| formula | system | theory | result |
|---|---|---|---|
| the transition state of the gas-phase protolysis TaBr2I3 + HI → TaBrI4 + HBr | singlet path | ωB97X-D3(BJ) | Ta-Br distance (breaking bond) 2.70 Å; Ta-Br Mayer bond order (breaking bond) 0.66; H-I distance (breaking bond) 1.84 Å; H-I Mayer bond order (breaking bond) 0.51; Ta-I distance (forming bond) 2.91 Å; Ta-I Mayer bond order (forming bond) 0.66 |
| Ta(CH3O)Br4 + CH3OH → Ta(CH3O)2Br3 + HBr (gas-phase protonolysis) | - | ωB97X-D3(BJ) | Ta-Br distance (reacting bond in the first reactant) 2.48 Å; Ta-Br Mayer bond order (reacting bond in the first reactant) 1.12; Hirshfeld charge on the Ta in the first reactant 0.56 e; H-O distance (reacting bond in the second reactant) 0.96 Å; H-O Mayer bond order (reacting bond in the second reactant) 0.98 |